First-principles data

compound, system, functional, remark, infrared band strength per cell for out-of-plane polarisation [km/mol]
otherwise H-passivated Si(001)-(2×1) surface, "band of the Si-Si stretch of SiH3 bonded to Si (mixed with the motion of the slab's own bonds; one mode per cell) at the reacting site after the step Si2H6(g) → SiH3* + SiH3* (at the two atoms of one dimer (bare Si and bare C)), 2.4 nm² per periodic cell", r2SCAN+rVV10, "not checked against measurements; the product may have lower forms; less sure, as it couples to atoms that were held", 0.4
adsorbate-free Ru(0001), "band of the C-H stretch of CH bonded to two C and Ru (4 modes per cell) at the reacting site before the step C5H5* → C5H4* + H* (earlier: Cp is adsorbed alone), 1.0 nm² per periodic cell", rev-vdW-DF2, not checked against measurements, 0.1